Calculations on rock-salt AsSc with PBEsol yield a Poisson's ratio from the Hill-averaged bulk and shear moduli of 0.242, a v<sub>L</sub> (polycrystal) of 5.830 km s⁻¹, a transverse acoustic velocity v<sub>T</sub> in polycrystalline form of 3.401 km s⁻¹ and a Debye temperature derived from elastic moduli of 414.6 K.